{"formula": "B4C", "sg": "Cm", "case": "Cl on C's site, on the 2a site with 4 B neighbours at a mean 1.56 Å", "xc": "DFT-r2SCAN", "Bader charge on Cl for defect charge state q = +3 [e]": -0.87, "Bader charge on Cl for defect charge state q = +2 [e]": -0.81, "Bader charge on Cl for defect charge state q = +1 [e]": -0.81, "Bader charge on Cl for defect charge state q = 0 [e]": -0.80, "Bader charge on Cl for defect charge state q = -2 [e]": -0.81}